Simulation summary

| compound | case | functional | remark | result |
|---|---|---|---|---|
| amorphous InGaZnO_x (In/Ga/Zn molar ratio 1/3/2) | Ga atom (bonded to 4 O at 1.81 to 1.88 Å), quenched structure 5, no defects | HSE06 on r²SCAN geometries | such values missed their lab check; a learned potential made the glass | quadrupole coupling C_Q of ⁷¹Ga -19.4 MHz |
| low-density a-InGaZnO4 (ρ = 5.24 g/cm³) | Ga atom (bonded to 4 O at 1.83 to 1.85 Å), quenched structure 3, no defects | r²SCAN | such values missed their lab check; a learned potential made the glass | quadrupole coupling C_Q of ⁷¹Ga -11.5 MHz; field-gradient asymmetry η 0.83 |
| glassy Ga2O3 | Ga atom (bonded to 5 O at 1.88 to 1.97 Å), quenched structure 2, no defects | HSE06 on r²SCAN geometries | such values missed their lab check; a learned potential made the glass | quadrupole coupling C_Q of ⁷¹Ga 21.4 MHz |
| amorphous ternary oxide containing gallium and zinc in a mole ratio of 5 to 1 | Ga atom (bonded to 4 O; 3.17 Å from the defect) at interstitial H (charge +1; as a hydroxyl; nearest metals Ga at 2.4 Å, Zn at 2.4 Å, Ga at 2.6 Å, Ga at 3.1 Å and Ga at 3.2 Å) | HSE06 on r²SCAN geometries | such values missed their lab check; a learned potential made the glass | quadrupole coupling C_Q of ⁷¹Ga -24.0 MHz |